With r2SCAN + spin-orbit coupling, we obtain for MnRh6Ir (P4/mmm) an anisotropy constant K of 0.96 MJ/m³ and a magnetic anisotropy energy (MAE) of 0.66 meV per magnetic atom.

With r2SCAN + spin-orbit coupling, we obtain for Cr4MnAl (P4/mmm) an anisotropy constant K of 0.34 MJ/m³, a magnetic anisotropy energy (MAE) of 0.035 meV per magnetic atom, an anisotropy field Ba of 1.5 T, a hardness parameter κ of 1.16 and a theoretical (BH)_max of 63 kJ/m³.

With r2SCAN + spin-orbit coupling, we obtain for TlCr(SeO4)2 (P-3) an anisotropy constant K of 0.016 MJ/m³ and a magnetic anisotropy energy (MAE) of 0.018 meV per magnetic atom.

Calculations on Mn3CoB4 (Pm) with r2SCAN + spin-orbit coupling yield an anisotropy constant K of 0.088 MJ/m³, a magnetic anisotropy energy (MAE) of 0.0090 meV per magnetic atom, an anisotropy field Ba of 0.18 T, a hardness parameter κ of 0.28 and a theoretical (BH)_max of 149 kJ/m³.